First-principles data

r²SCAN+rVV10 predicts that ordered K₀.₅Na₀.₅GaCl₄ (space group R3̄, no. 148) has an electron band mass of 0.58 m0. DFT-r2SCAN gives LaPdPtIn (space group P3̄m1, no. 164) (remark: metallic, and in good metals electrons carry most of the heat) a B/G ratio of 2.86, a longitudinal wave velocity of 3.66 km/s, a transverse sound velocity of 1.78 km/s, an average sound speed v_avg of 2.01 km/s, a Debye temperature TD of 213 K and an amorphous limit of the lattice thermal conductivity of 0.51 W/(m·K).